Q: What does r2SCAN give for rock-salt scandium monosulfide?
A: The density ρ is 3.62 g/cm3, the energy relative to the most stable decomposition products is 16 meV per atom, the atomisation energy per atom is 5.60 eV atom⁻¹ and the density of states at the Fermi level is 0.51 per eV per atom.
Experimentally, it has a density of 3.66 g/cm³ (x-ray).

Q: What does r2SCAN give for CsMo₂SbO₈ (No. 49)?
A: The density ρ is 4.86 g/cm3 and the atomisation energy per atom is 5.09 eV atom⁻¹.

Q: What does r2SCAN give for RhPS (No. 198)?
A: The density ρ is 6.06 g/cm3, the energy relative to the most stable decomposition products is 17 meV per atom and the atomisation energy per atom is 4.78 eV atom⁻¹.
Measurements on RhPS (pyrite type) find a density of 6.14 g/cm³ (298 K, X-ray density).

Q: What does r2SCAN+rVV10 give for γ-CuI (F-43m)?
A: The density ρ is 5.92 g/cm3, the energy relative to the most stable decomposition products is 26 meV per atom and the atomisation energy per atom is 2.96 eV atom⁻¹.
Experiment gives CuI (F-43m) a density of 5.67 g/cm³ (cubic, 298 K) and a cohesive energy of 125 kcal/mol (thermochemical cycle).

Task: estimate the r2SCAN+rVV10 result for LuBi₂S₄Cl (No. 12).
Answer: density ρ 6.65 g/cm3, energy relative to the most stable decomposition products 24 meV per atom and atomisation energy per atom 4.10 eV atom⁻¹

Task: estimate the r2SCAN+rVV10 result for Mg₂AsI (No. 164).
Answer: density ρ 3.98 g/cm3, energy relative to the most stable decomposition products 19 meV per atom and atomisation energy per atom 2.96 eV atom⁻¹

Q: What does r2SCAN give for Li₂Ni₁₂P₇ (No. 174)?
A: The density ρ is 6.39 g/cm3, the energy relative to the most stable decomposition products is -16 meV per atom, the atomisation energy per atom is 4.55 eV atom⁻¹ and the density of states at the Fermi level is 0.52 per eV per atom.

Task: estimate the r2SCAN result for LiAuBi (F-43m).
Answer: density ρ 9.82 g/cm3, energy relative to the most stable decomposition products -33 meV per atom and density of states at the Fermi level 0.37 per eV per atom